Calculated properties

At the r2SCAN with HSE06 band edges level, V on Co's site in YCoO3 (space group Pnma) shows an unpaired-electron count n_unp at a net charge of +2 of 0.00, an unpaired-electron count n_unp at a net charge of +1 of 3 and an unpaired-electron count n_unp at a net charge of 0 of 4.